Computed values

When Co2NiPt7Cu6 [P1] is calculated with MACE-MPA-0 (machine-learned potential), the mean atomic volume is 13.5 Å3/atom.

We ran r2SCAN+rVV10 on CoCu2Al4 [C2/m] and found that its mean atomic volume is 13.1 Å3/atom.

We ran r2SCAN on Al₃GaSb₄ [P-43m] and found that its mean atomic volume is 29.4 Å3/atom.

When Au₂Cu₂Sn₃Bi [P3m1] is calculated with PBEsol, the mean atomic volume is 21.1 Å3/atom.